Calculated properties

## padmaite (BiPdSe), (111) face, terminated by a half-occupied layer of Se over 3 Bi and, on the other side, terminated by a half-occupied layer of Se over Bi
r2SCAN results
mean surface energy: 0.71 J/m²
mean tensile surface stress averaged over directions: 1.1 N/m

## (001) ErIrGe<sub>2</sub> surface (space group #71), terminated by 2 Er over 2 Ge and, on the other side, terminated by 2 Ge over 2 Ir
r2SCAN results
mean surface energy: 1.36 J/m²
mean tensile surface stress averaged over directions: -0.1 N/m

## (0001) YRu<sub>3</sub>B<sub>2</sub> surface (space group #191), terminated by 3 Ru over YB<sub>2</sub> and, on the other side, terminated by YB<sub>2</sub> over 3 Ru
r2SCAN results
mean surface energy: 2.68 J/m²
mean tensile surface stress averaged over directions: -0.5 N/m

## Ge2NdRu2 (space group #139), (001) face, terminated by Nd over Ge and, on the other side, terminated by Ge over 2 Ru
r2SCAN results
mean surface energy: 1.35 J/m²
mean tensile surface stress averaged over directions: 0.2 N/m